- Hg2I6LiNa [Cm]: HSE06 (remark: doubtful: it includes the strain energy of another functional's geometry) ΔE_mix vs. C2/m NaHgI3 and C2/m LiHgI3 2.809 meV atom⁻¹